When InN4Sc2Y (No. 25) ((001) in-plane biaxial strain of +0.8%) is calculated with PBE, the maximum first-shell In–neighbour separation r_max is 2.438 Å and the out-of-plane strain ε⊥ for the (001) orientation is -0.418 %. We ran PBEsol on GaIn3N6Sc2 (No. 8) ((100) in-plane biaxial strain of -2%) and found that its maximum first-shell In–neighbour separation r_max is 2.471 Å and its out-of-plane strain ε⊥ for the (100) orientation is 1.880 %. When AsIn4P3 (No. 8) ((010) in-plane biaxial strain of +0.5%) is calculated with PBEsol, the maximum first-shell In–neighbour separation r_max is 2.634 Å and the out-of-plane strain ε⊥ for the (010) orientation is -0.347 %. When Cu2InLaO4 (No. 12) ((001) in-plane biaxial strain of +2%) is calculated with PBE, the maximum first-shell In–neighbour separation r_max is 2.322 Å and the out-of-plane strain ε⊥ for the (001) orientation is -2.407 %. We ran PBEsol on InScN2 (Pna21) (-1.2% uniaxial strain along [100]) and found that its maximum first-shell In–neighbour separation r_max is 2.176 Å and its average strain perpendicular to the loading direction is 0.479 %. We ran PBE on AlAsGaIn2P3 (No. 25) (at 3 GPa) and found that its maximum first-shell In–neighbour separation r_max is 2.598 Å and its ΔV/V is -4.099 %. When AgIn (No. 12) ((001) in-plane biaxial strain of -1.5%) is calculated with r²SCAN, the maximum first-shell In–neighbour separation r_max is 3.055 Å and the out-of-plane strain ε⊥ for the (001) orientation is 1.215 %. When Cu3In2Ni3Sb2 (No. 25) ((001) in-plane biaxial strain of -2.4%) is calculated with PBEsol, the maximum first-shell In–neighbour separation r_max is 2.897 Å and the out-of-plane strain ε⊥ for the (001) orientation is 2.751 %. When NiAuIn2 (P2/m) (+1.5% biaxial strain in the (100) plane) is calculated with PBEsol, the maximum first-shell In–neighbour separation r_max is 2.952 Å and the out-of-plane strain ε⊥ for the (100) orientation is -1.503 %. We ran r²SCAN on AlAs2In3Sb2 (No. 5) ((100) in-plane biaxial strain of -1.6%) and found that its maximum first-shell In–neighbour separation r_max is 2.814 Å and its out-of-plane strain ε⊥ for the (100) orientation is 1.664 %. When In2Si2O7 (C2/m) (+1.5% biaxial strain in the (100) plane) is calculated with LDA, the maximum first-shell In–neighbour separation r_max is 2.214 Å and the out-of-plane strain ε⊥ for the (100) orientation is -1.419 %. We ran PBE on As5Ga4In (No. 44) ((001) in-plane biaxial strain of +1%) and found that its maximum first-shell In–neighbour separation r_max is 2.671 Å and its out-of-plane strain ε⊥ for the (001) orientation is -0.912 %.